Crystal, Symmetry, Case, Method, Remark, Result, expt.
Mo₂TaSe₂Te₄, "P3m1, #156", -, BEEF-vdW, -, volume 26 Å3/atom, -
CuBa₂O₂Cl₂, "I4/mmm, #139", -, LDA, -, volume 19 Å3/atom, -
GaInB₂As₄, "P1, #1", -, r²SCAN, -, unit-cell edge length a 7.653 angstrom; cell parameter along the b axis 7.654 angstrom; c lattice constant 8.292 angstrom; volumetric mass density 5.479 g/cm³; average nearest-neighbour interatomic distance 2.244 angstrom; d_min(In–first shell) 2.526 angstrom, -
CrNb₂Ta₂N₅, "P-6m2, #187", -, PET-OMat-S (machine-learned potential), -, bulk modulus K 298 GPa, -
C₈H₁₂S₄, "P-1, #2", -, DD-RSH-CAM, -, calculated band-gap energy 4.5 eV, -
C10H6Ga2F4N4, C2/m, -, rVV10, doubtful, hole effective mass (harmonic mean over directions) 2.227 m₀, -
VNb₂TaN₄, "Pmm2, #25", +1% isotropic strain within the (001) plane, r²SCAN, -, unit-cell edge length a 2.938 angstrom; cell parameter along the b axis 5.711 angstrom; c lattice constant 4.991 angstrom; volumetric mass density 9.393 g/cm³; average nearest-neighbour interatomic distance 2.180 angstrom; d_min(V–first shell) 2.169 angstrom, -
TiPbTeO₆, "P-6c2, #188", -, GGA-PBEsol, -, εs 25, -
AuGaSSe, P3m1, -, r²SCAN+D3(BJ), -, E_f -0.1 eV/atom, -
ZnHgCd₄Te₆, "P3m1, #156", -, HSE, "doubtful: differences from other cells or methods may come from unequal k-meshes, smearings or other settings", calculated band-gap energy 1.2 eV, -
RhCuCo₄Ti₂, "P4/mmm, #123", under 10 GPa, r²SCAN, doubtful, electronic density of states near the Fermi level (within about 0.4 eV) 0.495 states/eV per atom; spin polarisation in the vicinity of the Fermi level -75.07 %; highest spin moment of any atom 1.757 Bohr magnetons, -
Al₂In₄Sb₃As₃, "P-4m2, #115", -1.2% isotropic strain within the (001) plane, r²SCAN, -, onset of the high-absorption region (α ≥ 10/μm) 1.895 eV; reflectance (589 nm) 36.91 %; n(589 nm) 3.950; n(193 nm) 0.948; imaginary refractive index (193 nm) 2.330, -
In₄NPSb₂, "P3m1, #156", with the lattice vectors of In₄NPAs₂, GGA-PBEsol, -, average nearest-neighbour interatomic distance 2.425 angstrom; average distance from the Sb site to its 4 nearest neighbors 2.658 angstrom, -
B2 AlIr, -, -0.75% axial strain in the [001] direction, r²SCAN, -, volumetric mass density 13.61 g/cm³; average nearest-neighbour interatomic distance 2.590 angstrom; d_min(Ir–first shell) 2.590 angstrom; d_max from Ir to its first coordination shell 2.590 angstrom; mean transverse strain ε_trans 0.217 %, unstrained AlIr (Pm-3m): density 13.709 g/cm³ (X-ray)
AgY₅Se₈, "I-4, #82", -, HSE, -, "calculated direct gap Eg,dir 2.608 eV; median of the energy distribution of optical transitions 5.272 eV", -
ZnMgSeTe, "R3m, #160", -, AM05, -, E_f -0.6 eV/atom, -
AlAg₃B₈, "P6/mmm, #191", -, r²SCAN, -, electronic density of states near the Fermi level (within about 0.4 eV) 0.215 states/eV per atom, -
Nb₃WS₇Te, "Pm, #6", -2.4% isotropic strain within the (001) plane, vdW-DF-C09, -, electronic density of states near the Fermi level (within about 0.4 eV) 0.639 states/eV per atom, -
Pd₅YInAsP, "P4mm, #99", -, GGA-PBEsol, -, volume 16 Å3/atom, -
D8m pentatungsten trisilicide, -, +1.6% isotropic strain within the (110) plane, GGA-PBEsol, -, volume 14 Å3/atom, -
FeSc₂SrO₆, "R-3, #148", -, CHGNet 0.3.0 (machine-learned potential), -, Hill shear modulus 45.04 GPa; Young's modulus E in the Hill approximation 116.8 GPa; elastic modulus C11 210.7 GPa; elastic modulus C12 79.10 GPa; elastic modulus C13 43.79 GPa; elastic modulus C33 137.6 GPa, -
Al₃Ga₅P₈, "Amm2, #38", -3% axial strain in the [001] direction, GFN1-xTB (tight binding), -, energy relative to the unstrained structure 4.096 meV atom⁻¹; axial stress under uniaxial loading (tensile positive) -1.936 GPa, -
C3H6O, P21/c, -, HSE06+BSE, -, binding energy of the first direct exciton 3.538 eV; energy of the first bright exciton 3.923 eV, -
Al₃CoPt₂, "P4/mmm, #123", with the lattice vectors of Rh₂CoAl₃, OFR2, -, magnetic moment per atom 0.1 Bohr magnetons per atom, -